DFT results

[DFT (PBEsol)] AlScN2 in P4/mmm, No. 123: shear modulus (Hill average) = 178.1 GPa, Young's modulus (Hill average) = 423.4 GPa, elastic constant C11 = 487.7 GPa, elastic constant C12 = 64.07 GPa, elastic constant C13 = 132.9 GPa
[SevenNet-l3i5 (machine-learned potential)] Ga6AlSb7 in R3: shear modulus (Hill average) = 17.11 GPa, Young's modulus (Hill average) = 42.48 GPa, elastic constant C11 = 52.62 GPa, elastic constant C12 = 16.23 GPa, elastic constant C13 = 13.42 GPa, elastic constant C33 = 55.32 GPa
[PET-OMat-S (machine-learned potential)] HgSn2Se3 in P-3m1, No. 164: shear modulus (Hill average) = 5.96 GPa, Young's modulus (Hill average) = 16.93 GPa, elastic constant C11 = 51.65 GPa, elastic constant C12 = 29.09 GPa, elastic constant C13 = 27.42 GPa, elastic constant C33 = 49.74 GPa
[DFT (PBE)] TiPbSr2O6 in P4/mmm, No. 123: shear modulus (Hill average) = 75.71 GPa, Young's modulus (Hill average) = 190.9 GPa, elastic constant C11 = 253.1 GPa, elastic constant C12 = 76.02 GPa, elastic constant C13 = 72.17 GPa
[DFT (LDA)] BN in Fm-3m: shear modulus (Hill average) = 364.6 GPa, Young's modulus (Hill average) = 844.9 GPa, elastic constant C11 = 606.1 GPa, elastic constant C12 = 315.9 GPa, elastic constant C44 = 663.3 GPa [experiment: BN (cubic, F-43m): shear modulus = 409 GPa; BN (hexagonal, P63/mmc): Young's modulus = 85.495 GPa (ceramic, 298 K, hot-pressed, parallel to pressing)]
[PET-MAD-S 1.6 (machine-learned potential)] In2CuAg5 in Pmm2, No. 25: shear modulus (Hill average) = 27.06 GPa, Young's modulus (Hill average) = 73.16 GPa
[MACE-MPA-0 (machine-learned potential)] HfAl2SrO6 in P4/mmm, No. 123: shear modulus (Hill average) = 107.4 GPa, Young's modulus (Hill average) = 269.6 GPa, elastic constant C11 = 298.9 GPa, elastic constant C12 = 146.1 GPa, elastic constant C13 = 104.0 GPa, elastic constant C33 = 350.0 GPa
[PET-OMat-S (machine-learned potential)] BiAl3AsSb in P3m1, No. 156: shear modulus (Hill average) = 28.30 GPa, Young's modulus (Hill average) = 71.09 GPa, elastic constant C11 = 89.09 GPa, elastic constant C12 = 30.02 GPa, elastic constant C13 = 24.15 GPa, elastic constant C33 = 102.4 GPa
[PET-OMAD-S (machine-learned potential)] Y4Se3 in R-3m, No. 166: shear modulus (Hill average) = 32.82 GPa, Young's modulus (Hill average) = 85.22 GPa, elastic constant C11 = 112.4 GPa, elastic constant C12 = 29.95 GPa, elastic constant C13 = 61.75 GPa, elastic constant C33 = 108.9 GPa
[PET-OMAD-S (machine-learned potential)] GaIn3N3As in P3m1, No. 156 (remark: doubtful: the cell is unstable against strain in DFT): shear modulus (Hill average) = 30.73 GPa, Young's modulus (Hill average) = 83.70 GPa, elastic constant C11 = 130.6 GPa, elastic constant C12 = 82.35 GPa, elastic constant C13 = 76.04 GPa, elastic constant C33 = 187.2 GPa
[DFT (r2SCAN)] AlGaSc2O6 in R3, No. 146: shear modulus (Hill average) = 94.31 GPa, Young's modulus (Hill average) = 243.8 GPa, elastic constant C11 = 372.1 GPa, elastic constant C12 = 179.8 GPa, elastic constant C13 = 109.5 GPa
[PBE+D3(BJ)] ZrSe2 in P-3m1: shear modulus (Hill average) = 26.58 GPa, Young's modulus (Hill average) = 63.79 GPa, elastic constant C11 = 110.4 GPa, elastic constant C12 = 22.00 GPa, elastic constant C13 = 8.66 GPa, elastic constant C33 = 48.50 GPa